Q: What does r2SCAN+rVV10 give for a-Si₀.₉₅H₀.₀₅ (2.381 g/cc) (remark: a learned potential made the glass)?
A: The modulus of elasticity in tension is 117 GPa, the bond length (mean) is 2.337 Å, the formation energy per atom (E_form) is 0.255 eV per atom and the pressure P is 2.8 GPa.